Calculated properties

We ran r²SCAN+rVV10 on a free-standing (011) film of 8 cation layers cut from polar orthorhombic (Pca21) ZrO2 (polar axis c, 1×2 cell, with 3 × (F⁻ added on the positive face and O replaced by F on the negative face) per 76 Å² cell) (remark: not checked against measurements) and found that its parent-crystal ΔE vs. bulk monoclinic (P21/c) is 34.8 meV per cation.

When a substrate-free Hf<sub>0.5</sub>Zr<sub>0.5</sub>O<sub>2</sub> film 6 cation layers thick, cut parallel to the (110) plane of the tetragonal P42/nmc crystal (indexed with a = 3.6 Å, b = 3.6 Å, c = 5.2 Å, alternating Hf/Zr layers, coverage of 1 H<sub>2</sub>O per 26 Å² surface cell on each side) is calculated with r²SCAN+rVV10 (remark: not checked against measurements), the parent-crystal ΔE vs. bulk monoclinic (P21/c) is 94.9 meV per cation.